PBEsol run on Ru-Cu-Ni compound RuCu3Ni2 in P3m1, No. 156 finished: magnetic moment = 0.2 μB per atom